First-principles data

Task: estimate the HSE06 result for the C_Al-Si_Al complex in alpha-aluminium oxide (charge -1, spin 1/2, about C1 symmetry, nucleus: O with 1 C at 1.41 Å and 2 Al at 1.83 to 2.10 Å, 1.41 Å from the atom with the most spin).
Answer: isotropic ¹⁷O HFCC -18.6 MHz, uniaxial hyperfine constant b of the oxygen-17 nucleus (A∥ = a + 2b) -14.5 MHz, ¹⁷O C_Q -8.18 MHz, EFG asymmetry (V_xx − V_yy)/V_zz 0.37, net spin within the atom's Voronoi cell 0.074 electrons and local s-channel spin population (PAW-sphere projection) 0.002 electrons

Task: estimate the HSE06 result for Sc on Hf's site next to Si on Hf's site in monoclinic HfO2 in P21/c (charge 0, spin 1/2, about C1 symmetry, nucleus: O with 1 Si at 1.83 Å and 2 Hf at 2.11 Å, 2.48 Å from the atom with the most spin) (remark: a lower, rearranged state exists).
Answer: isotropic ¹⁷O HFCC -2.91 MHz, uniaxial hyperfine constant b of the oxygen-17 nucleus (A∥ = a + 2b) -3.22 MHz, ¹⁷O C_Q -2.87 MHz, EFG asymmetry (V_xx − V_yy)/V_zz 0.81, net spin within the atom's Voronoi cell 0.016 electrons and p-orbital spin population in the atom's PAW sphere 0.014 electrons

Task: estimate the r2SCAN on HSE06 geometries result for the N_O-Sc_Zr complex in baddeleyite (zirconium oxide) (charge -1, spin 1/2, on the O site with 4 Zr at a mean 2.21 Å, about C1 symmetry, nucleus: O with 2 Zr at 2.05 to 2.13 Å and 1 Sc at 2.07 Å, 2.64 Å from the atom with the most spin) (remark: this charge is never the stable one; in a test radical the isotropic part was over 25% off the all-electron value).
Answer: isotropic ¹⁷O HFCC -15.7 MHz and uniaxial hyperfine constant b of the oxygen-17 nucleus (A∥ = a + 2b) -7.82 MHz